Task: estimate the MS-B86bl result for a neutral Au vacancy defect (site 4 of 7) in orthorhombic Au<sub>14</sub>CuGe (No. 38) (32-atom simulation cell).
Answer: D(E) averaged from about 0.4 eV below to about 0.4 eV above E<sub>F</sub> 0.331 states/eV per atom

Q: What does MGGAC give for Cr replacing Mn in hexagonal HfMnPd<sub>6</sub> (No. 194) (Cr doping level: 16.7%)?
A: The D(E) averaged from about 0.4 eV below to about 0.4 eV above E<sub>F</sub> is 0.607 states/eV per atom, the electron spin polarization in an energy window around E<sub>F</sub> is 3.57 %, the net spin magnetisation per cell is 23.25 μB and the largest on-site spin moment is 4.184 μB.